Calculations on Mo8Zn (I4/mmm) with PET-OMat-S (machine-learned potential) yield a bulk modulus K of 216 GPa. Calculations on intermetallic FePdPt₂Ni₄ (No. 115) with PET-OMat-S (machine-learned potential) yield a bulk modulus K of 175 GPa. With BLYP+D3(BJ), we obtain for CsAuC2 (P42/mmc) a bulk modulus K of 33 GPa. Calculations on intermetallic Cu₈Ru (No. 139) with HSE yield a bulk modulus K of 144 GPa. With r²SCAN, we obtain for intermetallic RhPdIn₂ (No. 123) (P4/mmm configuration 1 prior to optimization) a bulk modulus K of 151 GPa. With HSE, we obtain for La₃AuN₃ (lanthanum gold nitride) (No. 123) a bulk modulus K of 128 GPa. Calculations on α-Y with BEEF-vdW yield a bulk modulus K of 43 GPa. In experiments on it, the bulk modulus is 41 GPa (hcp). With r²SCAN, we obtain for Ta₂V₂Si₄As₃P (No. 107) a bulk modulus K of 167 GPa. Calculations on BiSb3P4Se4 (P1) with r2SCAN+D3(BJ) yield a bulk modulus K of 19 GPa. Calculations on TaTi5Co2 (P-4m2) with EAM (force field) (remark: doubtful: the cell is unstable against strain in DFT) yield a bulk modulus K of 120 GPa. Calculations on intermetallic AgCrRh₂ (No. 123) with GGA-PBEsol yield a bulk modulus K of 215 GPa. Calculations on intermetallic Cu₈Ga (No. 139) with SevenNet-0 (machine-learned potential) yield a bulk modulus K of 129 GPa. Calculations on intermetallic Nb₈Ag (No. 139) with GGA-PBEsol yield a bulk modulus K of 179 GPa. With PET-OMat-S+D3(BJ) (machine-learned potential), we obtain for Cs₂AuCuTe₂ (cesium gold copper telluride) (No. 12) a bulk modulus K of 11 GPa. Calculations on MgAgZn₂S₄ (magnesium silver zinc sulfide) (No. 40) with r²SCAN yield a bulk modulus K of 68 GPa. Calculations on intermetallic CaAgSn₂ (No. 129) (same cell size and shape as CaAgBi₂) with HSE yield a bulk modulus K of 29 GPa. Calculations on Zn₂Mg₃S₄Se (No. 160) with SevenNet-0 (machine-learned potential) yield a bulk modulus K of 56 GPa. Calculations on Au₂Ag₆As (gold silver arsenide) (No. 71) with r²SCAN yield a bulk modulus K of 109 GPa. Calculations on CaAg₆Ge₂ (calcium silver germanide) (No. 123) (same cell size and shape as CaAg₆Sn₂) with r²SCAN yield a bulk modulus K of 43 GPa. Calculations on MnFePtNi5 (Amm2) with GGA-PBEsol yield a bulk modulus K of 220 GPa. Calculations on Hf₃Sn₂O₁₀ (hafnium tin oxide) (No. 166) with PET-OMat-S (machine-learned potential) yield a bulk modulus K of 220 GPa. Calculations on YCuTe₂ (yttrium copper telluride) (No. 12) with GGA-PBEsol yield a bulk modulus K of 49 GPa. Calculations on CdMg₂ZnTe₄ (cadmium magnesium zinc telluride) (No. 25) with GGA-PBEsol yield a bulk modulus K of 41 GPa. With r²SCAN, we obtain for intermetallic ScRuCuSn (No. 216) (same cell size and shape as ScCoCuSn) a bulk modulus K of 193 GPa.